At the r2SCAN+rVV10 level, the band of the C-H stretch of CH3 bonded to C (one mode per cell) at the reacting site before the step (O)2Hf(NEtMe)2* + H2O → (O)2Hf(NEtMe)(OH)* + HNEtMe (earlier: Hf(NEtMe)4 binds at O-H and loses NEtMe as HNEtMe, then the grafted group loses NEtMe as HNEtMe to another O-H) on amorphous SiO2 surface with 4.1 OH groups per nm² (cell area 1.5 nm²) (remark: not checked against measurements; one small patch, and a learned potential made the glass) shows a per-cell infrared absorption intensity for light polarized normal to the surface of 0.9 km/mol.